Formula, Symmetry, Case, Method, Remark, Result, measured
Ca6GaN5, P63/mcm, on the lattice of Sr6GaN5, r2SCAN+D3(BJ), -, elastic stiffness c13 -14.10 GPa; elastic stiffness c33 118.2 GPa; elastic stiffness c44 2.88 GPa; ν (Hill average) 0.269, -
PdLi, P-6m2, -, WC, -, elastic stiffness c13 37.22 GPa; elastic stiffness c33 138.7 GPa; elastic stiffness c44 22.25 GPa; ν (Hill average) 0.322; longitudinal wave velocity of the polycrystalline aggregate 4.506 km s⁻¹; S-wave velocity of the polycrystalline material 2.309 km s⁻¹, -
ZrTiCo2As2, P-4m2, -, DFT-LDA, -, elastic stiffness c13 116.6 GPa; elastic stiffness c33 319.5 GPa; elastic stiffness c44 92.65 GPa; ν (Hill average) 0.276; longitudinal wave velocity of the polycrystalline aggregate 6.410 km s⁻¹; S-wave velocity of the polycrystalline material 3.565 km s⁻¹, -
CuAu-type GaInAs2, -, -, DFT-LDA, doubtful, elastic stiffness c13 52.19 GPa; elastic stiffness c33 99.92 GPa; elastic stiffness c44 44.32 GPa, -
ZrSiC2, P3m1, -, DFT (PBE), -, elastic stiffness c13 97.21 GPa; elastic stiffness c33 322.2 GPa; elastic stiffness c44 0.95 GPa; ν (Hill average) 0.412, -
InTe, P63/mmc, -, r2SCAN+rVV10+SOC, -, elastic stiffness c13 9.62 GPa; elastic stiffness c33 30.07 GPa; elastic stiffness c44 8.43 GPa; ν (Hill average) 0.257, -
GaTaC2, R3m, -, DFT (PBE), -, elastic stiffness c13 91.17 GPa; elastic stiffness c33 263.3 GPa; elastic stiffness c44 45.34 GPa; ν (Hill average) 0.320; longitudinal wave velocity of the polycrystalline aggregate 5.431 km s⁻¹; S-wave velocity of the polycrystalline material 2.793 km s⁻¹, -
CuSnO2, P4mm, -, PBE+D3(BJ), doubtful: it relaxed to a cell whose proportions differ from the given one's by over 8%, elastic stiffness c13 26.70 GPa; elastic stiffness c33 14.08 GPa; elastic stiffness c44 4.28 GPa; ν (Hill average) 0.313, -
InTaS2, P-6m2, -, DFT (PBE), -, elastic stiffness c13 6.12 GPa; elastic stiffness c33 104.5 GPa; elastic stiffness c44 8.34 GPa; ν (Hill average) 0.288, -
AlInO3, R3c, -, DFT (PBEsol), -, elastic stiffness c13 92.35 GPa; elastic stiffness c33 250.9 GPa; elastic stiffness c44 93.60 GPa, -
TaNbB2, P4/mmm, -, DFT (PBE), -, elastic stiffness c13 86.05 GPa; elastic stiffness c33 566.3 GPa; elastic stiffness c44 124.7 GPa; ν (Hill average) 0.229; longitudinal wave velocity of the polycrystalline aggregate 6.772 km s⁻¹; S-wave velocity of the polycrystalline material 4.013 km s⁻¹, -
Al3P2As, P3m1, -, PBEsol+D3(BJ), -, elastic stiffness c13 47.84 GPa; elastic stiffness c33 162.4 GPa; elastic stiffness c44 38.00 GPa; ν (Hill average) 0.284; empirical-model Hv 6.546 GPa; longitudinal wave velocity of the polycrystalline aggregate 7.045 km s⁻¹, -
Ta2CS, R-3m, -, DFT (PBE), -, elastic stiffness c13 163.7 GPa; elastic stiffness c33 343.3 GPa; elastic stiffness c44 86.85 GPa; ν (Hill average) 0.297; longitudinal wave velocity of the polycrystalline aggregate 5.232 km s⁻¹; S-wave velocity of the polycrystalline material 2.814 km s⁻¹, -
MoSeTe, P-6m2, -, r2SCAN+D3(BJ), -, elastic stiffness c13 11.69 GPa; elastic stiffness c33 50.40 GPa; elastic stiffness c44 18.03 GPa, -
InScN2, R-3m, -, DFT (PBE), -, elastic stiffness c13 88.07 GPa; elastic stiffness c33 338.1 GPa; elastic stiffness c44 73.32 GPa, -
AgNa2TlO2, I4mm, -, DFT (PBEsol), -, elastic stiffness c13 29.64 GPa; elastic stiffness c33 48.28 GPa; elastic stiffness c44 3.23 GPa; ν (Hill average) 0.378, -
WMoS2Se2, P-6m2, -, GFN1-xTB (tight binding), -, elastic stiffness c13 12.00 GPa; elastic stiffness c33 78.57 GPa; elastic stiffness c44 9.44 GPa; ν (Hill average) 0.266, -
Pb2CGe, P-4m2, -, r2SCAN meta-GGA, -, elastic stiffness c13 47.34 GPa; elastic stiffness c33 76.23 GPa; elastic stiffness c44 30.69 GPa; ν (Hill average) 0.346; longitudinal wave velocity of the polycrystalline aggregate 3.197 km s⁻¹; S-wave velocity of the polycrystalline material 1.551 km s⁻¹, -
GeSi4C5, R3m, -, GFN1-xTB (tight binding), -, elastic stiffness c13 84.06 GPa; elastic stiffness c33 422.6 GPa; elastic stiffness c44 116.0 GPa, -
LiNbO3-type MgSiO3, -, -, DFT (PBE), -, elastic stiffness c13 98.87 GPa; elastic stiffness c33 359.8 GPa; elastic stiffness c44 126.0 GPa; ν (Hill average) 0.235; longitudinal wave velocity of the polycrystalline aggregate 10.14 km s⁻¹; S-wave velocity of the polycrystalline material 5.968 km s⁻¹, "MgSiO3 (bridgmanite, Pnma): longitudinal speed of sound = 10.94 km/s, transverse speed of sound = 6.69 km/s; MgSiO3 (orthorhombic): Poisson's ratio = 0.216 (single crystal, 298 K, Hill average from single-crystal elastic constants, Brillouin scattering)"
Mg3Zn2CdSe6, P31m, -, PBEsol+U, -, elastic stiffness c13 36.54 GPa; elastic stiffness c33 86.96 GPa; elastic stiffness c44 14.77 GPa; ν (Hill average) 0.351; longitudinal wave velocity of the polycrystalline aggregate 4.198 km s⁻¹; S-wave velocity of the polycrystalline material 2.013 km s⁻¹, -
GeSi9, I-4, -, DFT (PBE), -, elastic stiffness c13 54.66 GPa; elastic stiffness c33 148.8 GPa; elastic stiffness c44 73.37 GPa; ν (Hill average) 0.212; empirical-model Hv 9.270 GPa; longitudinal wave velocity of the polycrystalline aggregate 8.023 km s⁻¹, -
CdKCsSe2, P-4m2, -, r2SCAN meta-GGA, -, elastic stiffness c13 19.03 GPa; elastic stiffness c33 49.19 GPa; elastic stiffness c44 5.62 GPa; ν (Hill average) 0.357; longitudinal wave velocity of the polycrystalline aggregate 3.000 km s⁻¹; S-wave velocity of the polycrystalline material 1.413 km s⁻¹, -
AlGa2In3As6, P3m1, -, r2SCAN meta-GGA, -, elastic stiffness c13 31.03 GPa; elastic stiffness c33 139.3 GPa; elastic stiffness c44 28.08 GPa; ν (Hill average) 0.270; empirical-model Hv 5.236 GPa; longitudinal wave velocity of the polycrystalline aggregate 4.603 km s⁻¹, -